Within a mean-field microkinetic model on optB88-vdW//rev-vdW-DF2 (worse than guessing on published processes), thermal ALD of Rh on Rh(100) from [RhCl(CO)2]2, then Si2H6 (doses: 10 Pa for 2 s then 100 Pa for 10 s, with 5 s purges) (remark: this model missed its lab check; the model has no sink for the precursor's carbon, so any that stays limits growth; some by-products' volatility is assumed; unlimited, CVD-like growth from an endless supply of gas) is found to have a net growth per cycle of rhodium at a deposition temperature of 300 °C of 100 atoms/nm² and a net growth per cycle of rhodium at a deposition temperature of 400 °C of 1900 atoms/nm².